Calculated properties

Within r2SCAN+U, monoclinic CrB2O4 [C2/c, #15] is found to have a formation energy per atom of -2.40 eV atom⁻¹.

Within r2SCAN+rVV10, Au5Sb4 [I4/m] is found to have a formation energy per atom of 0.08 eV atom⁻¹.

monoclinic Fr2K(CO3)2 [C2/m, #12] was studied in DFT (r2SCAN), where its formation energy per atom equals -1.70 eV atom⁻¹.

Within DFT (r2SCAN), hexagonal Hf3Zr3CoAl2 [P-62m, #189] is found to have a formation energy per atom of -0.35 eV atom⁻¹.

orthorhombic CrFe14Zn [Cmmm, #65] was studied in DFT (r2SCAN), where its formation energy per atom equals 0.02 eV atom⁻¹.

triclinic Ca10(CO3)(PO4)6 [P1, #1] was studied in DFT (r2SCAN), where its formation energy per atom equals -3.07 eV atom⁻¹.

hexagonal KPbAs [P63mc, #186] was studied in r2SCAN+rVV10, where its formation energy per atom equals -0.46 eV atom⁻¹.

Within DFT (r2SCAN), tetragonal Pd5SnP [P4/mmm, #123] is found to have a formation energy per atom of -0.55 eV atom⁻¹.

Within DFT (r2SCAN), orthorhombic Y7CuS5 [Cmcm, #63] is found to have a formation energy per atom of -1.80 eV atom⁻¹.

Within DFT (r2SCAN), rhombohedral Sr3Ag2Al7 [R-3m, #166] is found to have a formation energy per atom of -0.29 eV atom⁻¹.

Rb3TiCl6 [P-1] was studied in r2SCAN+U+rVV10, where its formation energy per atom equals -2.14 eV atom⁻¹.

cubic Sc3Se3S [I4132, #214] was studied in DFT (r2SCAN), where its formation energy per atom equals -2.00 eV atom⁻¹.

cubic Ra2MgPuO6 [Fm-3m, #225] was studied in r2SCAN+U, where its formation energy per atom equals -2.97 eV atom⁻¹.

monoclinic Pd8SnSi2 [C2/m, #12] was studied in DFT (r2SCAN), where its formation energy per atom equals -0.57 eV atom⁻¹.

Within r2SCAN+U, tetragonal SrCoF4 [I4/mcm, #140] is found to have a formation energy per atom of -3.24 eV atom⁻¹.

Within DFT (r2SCAN), tetragonal Y2RuGa4Ge2 [I4/mmm, #139] is found to have a formation energy per atom of -0.63 eV atom⁻¹.

Within r2SCAN+rVV10, monoclinic Fr2Au2S3 [C2/c, #15] is found to have a formation energy per atom of -0.75 eV atom⁻¹.

Within r2SCAN+U+rVV10, LiTl3Co2Cl8 [P-3m1] is found to have a formation energy per atom of -1.21 eV atom⁻¹.

orthorhombic Co6GaAl5 [Cmmm, #65] was studied in DFT (r2SCAN), where its formation energy per atom equals -0.48 eV atom⁻¹.

tetragonal YIr2Ge2 [P4/nmm, #129] was studied in DFT (r2SCAN), where its formation energy per atom equals -0.84 eV atom⁻¹.

Within DFT (r2SCAN), triclinic Pd13Ge2 [P-1, #2] is found to have a formation energy per atom of -0.22 eV atom⁻¹.

Within DFT (r2SCAN), Ca6Ag3Zn [P21/m] is found to have a formation energy per atom of -0.18 eV atom⁻¹.

Within r2SCAN+U, Sr3Cr2HfO9 [C2] is found to have a formation energy per atom of -2.99 eV atom⁻¹.

Within r2SCAN+rVV10, hexagonal Cs6YTe4 [P63mc, #186] is found to have a formation energy per atom of -1.30 eV atom⁻¹.

orthorhombic Bi4Cu4Se9 [Pnma, #62] was studied in DFT (r2SCAN), where its formation energy per atom equals -0.31 eV atom⁻¹.

triclinic Cs12NbIn6As9 [P-1, #2] was studied in r2SCAN+rVV10, where its formation energy per atom equals -0.65 eV atom⁻¹.

orthorhombic Sr5As2OSe [Cmc21, #36] was studied in r2SCAN+rVV10, where its formation energy per atom equals -1.91 eV atom⁻¹.

Within r2SCAN+rVV10, Cs4SnO4 [P21/c] is found to have a formation energy per atom of -1.70 eV atom⁻¹.

Within DFT (r2SCAN), EuMgZn [P-62m] is found to have a formation energy per atom of -0.22 eV atom⁻¹.

Within r2SCAN+rVV10, tetragonal Sr4AuGa [P4/mmm, #123] is found to have a formation energy per atom of -0.41 eV atom⁻¹.

Within r2SCAN+rVV10, tetragonal Rb4RhTeCl12 [P4/mmm, #123] is found to have a formation energy per atom of -1.55 eV atom⁻¹.

Within r2SCAN+rVV10, orthorhombic Cs3WS4 [Pnma, #62] is found to have a formation energy per atom of -1.22 eV atom⁻¹.